Calculated properties

r2SCAN run on Gd3Ru2Ge3 (No. 63) finished: mean Bader basin volume (Gd) = 18.5 Å³, mean Bader basin volume (Ru) = 21.7 Å³, mean Bader basin volume (Ge) = 21.7 Å³
r2SCAN run on Sr2Cu7 (R-3m) finished: mean Bader basin volume (Sr) = 17.9 Å³, mean Bader basin volume (Cu) = 16.4 Å³